Calculated properties

At the transition-state theory on optB88-vdW//r2SCAN+rVV10 (no better than guessing on published processes) level, the initial uptake of TiCl4 with no inhibitor on bare Co(0001) surface relative to amorphous TiO2 with 4.1 OH nm⁻² (precursor at 10 Pa) (remark: r2SCAN+rVV10 missed its lab check on sticking probabilities; first steps on ideal surfaces, not a film's selectivity; one patch of a glass that a learned potential made; this approach missed its lab check on selectivity; uptake on Co(0001) may be too high; uptake on TiO2 may be too high) shows a log10 of the ratio of the uptake rate on Co(0001) to that on TiO2 at 150 °C of 0.0, a log10 of the ratio of the uptake rate on Co(0001) to that on TiO2 at 250 °C of 0.0 and a log10 of the ratio of the uptake rate on Co(0001) to that on TiO2 at 350 °C of 0.0.